DFT results

1. RhPtGe [F-43m]: LDA DOS near E_F (about ±0.4 eV) 0.384 states/eV per atom